Calculated properties

## 4H-silicon carbide, P_{C}–P_{Si} center, in its lowest form at each charge
r²SCAN results
remark: the pair may not be bound; not checked against measurements
P_min (q = +2, EF at VBM), lowest principal value of the elastic dipole tensor Pij (P > 0 for expansion): 8.0 eV
elastic dipole tensor, middle principal component, q = +2, EF at VBM, positive if the defect expands the lattice: 16.4 eV
P1 in the +2 charge state for EF = Ev (elastic dipole principal values ordered P1 ≥ P2 ≥ P3, positive for dilatation of the crystal): 17.2 eV

## hafnium oxide (space group Pca2₁), Hᵢ–Hᵢ center, in its lowest form at each charge
HSE results
remark: not checked against measurements
P_min (q = -2, EF at VBM), lowest principal value of the elastic dipole tensor Pij (P > 0 for expansion): -1.0 eV
elastic dipole tensor, middle principal component, q = -2, EF at VBM, positive if the defect expands the lattice: 10.4 eV
P1 in the -2 charge state for EF = Ev (elastic dipole principal values ordered P1 ≥ P2 ≥ P3, positive for dilatation of the crystal): 18.9 eV